{"formula": "dissociation of adsorbed CH₃OH into adsorbed CH₂OH and H on Ru(101̄5) with 1.8 preadsorbed ethylbenzene molecules per nm²", "case": "1.69 nm² cell, PhEt: ethylbenzene", "xc": "RPBE//rev-vdW-DF2", "remark": "the clean surface's cell may differ in width", "energy of the transition state less that on the clean surface, both relative to the gas [eV]": 0.60}